Calculated properties

Crystal, Symmetry, Case, Theory, Remark, Smallest-magnitude principal value of the ¹¹⁹Sn hyperfine tensor [MHz], Principal ¹¹⁹Sn hyperfine coupling constant of intermediate magnitude [MHz], Largest-magnitude principal value of the ¹¹⁹Sn hyperfine tensor [MHz]
rutile stannic oxide, No. 136, "Zn at the Sn position neighboring Al at the Sn position (Zn_Sn–Al_Sn), charge -2, spin 1/2, about Cs symmetry, nucleus: Sn with 6 O at 1.99 to 2.12 Å, 3.67 Å from the atom with the most spin", DFT-HSE06, the isotropic part lacks core polarization, 11.2, 12.3, 12.8